First-principles data

Task: estimate the PBE result for ReMoO₆ (Cmmm, no. 65) (+1.5% biaxial strain in the (100) plane).
Answer: mean in-plane stress σ∥ (positive = tensile) 6.388 GPa